Mg₃Nb₆O₁₁(101̄0) covered by RuGa₂(111) was studied in r2SCAN+rVV10 with HSE06 band edges, where its valence offset (film less substrate) equals 0.784 eV and its conduction offset (film less substrate) equals 0.192 eV.

cubic SrZrO₃(100) covered by HfPdSn(100) was studied in r2SCAN+rVV10 with HSE06 band edges, where its valence offset (film less substrate) equals 3.75 eV and its conduction offset (film less substrate) equals -0.517 eV.

CaPtF₆(011̄2) covered by Cu₃VSe₄(110) was studied in r2SCAN+rVV10 with HSE06 band edges, where its valence offset (film less substrate) equals 3.45 eV and its conduction offset (film less substrate) equals 0.496 eV.

Within r2SCAN+rVV10 with HSE06 band edges, Tl₂PtCl₆(111) covered by Si(111) is found to have a valence offset (film less substrate) of 0.806 eV and a conduction offset (film less substrate) of -0.639 eV.

Within r2SCAN+rVV10 with HSE06 band edges, CaF₂(111) covered by BaO(100) is found to have a valence offset (film less substrate) of 4.70 eV and a conduction offset (film less substrate) of -1.57 eV.

GaAs(110) covered by RbI(100) was studied in r2SCAN+rVV10 with HSE06 band edges, where its valence offset (film less substrate) equals -1.52 eV and its conduction offset (film less substrate) equals 1.78 eV.

Within r2SCAN+rVV10 with HSE06 band edges, MoSe₂(0001) covered by GaSb(111)B, coincidence cell 2 is found to have a valence offset (film less substrate) of 1.12 eV and a conduction offset (film less substrate) of 0.332 eV.

BeSe(110) covered by Mg₄Nb₂O₉(0001) was studied in r2SCAN+rVV10 with HSE06 band edges, where its valence offset (film less substrate) equals -0.906 eV and its conduction offset (film less substrate) equals 1.00 eV.

CsAgO(100) covered by ZnGa₂O₄(111) was studied in r2SCAN+rVV10 with HSE06 band edges, where its valence offset (film less substrate) equals -0.658 eV and its conduction offset (film less substrate) equals 1.03 eV.

Ag₂BaSnSe₄(001) covered by Y₂Ti₂O₇(100) was studied in r2SCAN+rVV10 with HSE06 band edges, where its valence offset (film less substrate) equals -2.75 eV and its conduction offset (film less substrate) equals 0.878 eV.

Within r2SCAN+rVV10 with HSE06 band edges, Si(100) covered by ZrMo₂O₈(001) is found to have a valence offset (film less substrate) of -3.54 eV and a conduction offset (film less substrate) of -0.328 eV.

Within r2SCAN+rVV10 with HSE06 band edges, I41/amd TiO2(101) on F-43m AlSb(110) is found to have a valence offset (film less substrate) of -2.89 eV and a conduction offset (film less substrate) of -0.855 eV.

KSmS₂(0001) covered by Bi₂Te₂S(0001) was studied in r2SCAN+rVV10 with HSE06 band edges (remark: 4f levels left out), where its valence offset (film less substrate) equals -1.17 eV and its conduction offset (film less substrate) equals -4.02 eV.

Within r2SCAN+rVV10 with HSE06 band edges, LaOBr(001) covered by MoSe₂(0001) is found to have a valence offset (film less substrate) of 2.26 eV and a conduction offset (film less substrate) of -1.37 eV.

Within r2SCAN+rVV10 with HSE06 band edges, AlInN₂(100) [wurtzite (11-20)] covered by RbGeI₃(110) is found to have a valence offset (film less substrate) of 3.31 eV and a conduction offset (film less substrate) of 1.15 eV.

Te(101̄0) covered by Dy₂O₃(110) was studied in r2SCAN+rVV10 with HSE06 band edges (remark: 4f levels left out), where its valence offset (film less substrate) equals -2.42 eV and its conduction offset (film less substrate) equals 2.66 eV.